r²SCAN+U run on VNiSiO₅ (space group Cc) finished: crystal density = 4.09 g/cm^3
DFT-r2SCAN run on TlI (space group I4/m) finished: crystal density = 4.97 g/cm^3, energy relative to competing phases = 85 meV per atom, cohesive energy per atom = 2.34 eV/atom [observed: TlI (Cmcm): density 7.056 g/cm³, cohesive energy 425 kJ/mol (heats of formation)]
DFT-PBE run on Ir₂TmB₂ (space group Fddd) finished: crystal density = 13.15 g/cm^3, energy relative to competing phases = -30 meV per atom, N(E_F) = 0.43 per eV per atom
DFT-r2SCAN run on ZnMnRhO4 (space group Imma) finished: crystal density = 6.30 g/cm^3, energy relative to competing phases = 20 meV per atom, cohesive energy per atom = 4.63 eV/atom